Simulation summary

Calculations on an O atom (bonded to 1 In and 2 Ga at 1.81 to 2.38 Å) in amorphous-phase InGaZnO4 (non-defective cell, melt-quench realization 2) with r2SCAN with semicore states (remark: such values missed their lab check; a learned potential made the glass) yield an electric quadrupole coupling constant C_Q of the O-17 nucleus of 5.21 MHz.